Simulation summary

MnCu2Zn6 [C2/m], (010) surface, 3.8 Å film by HSE12 (remark: not the ground state; doubtful) → spin polarisation near the Fermi level -8.92 %
Mg2Sc6O [Fm-3m] by MACE-MPA-0 (machine-learned potential) → energy of formation -0.67 eV/atom
HfNiSi (hafnium nickel silicide) [R-3m], neutral vacant Ni site (7-fold site), 36-atom supercell, referenced to the pure elements by HSE (remark: doubtful: it includes the strain energy of another functional's geometry) → defect formation energy 1.61 eV
V2GeO6 [C2/m], (100) surface, 13.8 Å film by GGA-PBEsol → density of states within about 0.2 eV of the Fermi level 0.327 states/eV per atom, spin polarisation near the Fermi level 97.84 %, largest spin moment on one atom 0.940 μB